Computed values

Crystal	System	Method	Remark	Quadrupole coupling C_Q of ¹⁷O [MHz]
a-InGaZnO₄ (cooling rate 3 K/ps)	O atom (bonded to 1 Ga and 3 Zn; 3.42 Å from the defect) at an O vacancy (charge +2; the missing O was bonded to 2 In and 1 Ga; nearest metals In at 2.5 Å, In at 2.6 Å, Ga at 2.6 Å, Ga at 3.2 Å and Zn at 3.2 Å)	LAK on r2SCAN geometries	such values missed their lab check; a learned potential made the glass	-2.26